DFT results

1. Hf2TiS6 (space group C2/m), sheet, 1 layer: WC VBM depth below vacuum 6.11 eV
2. LuF3 (space group P-3m1), (10-10) surface, 9.9 Å film: DFT (PBEsol) VBM depth below vacuum 9.02 eV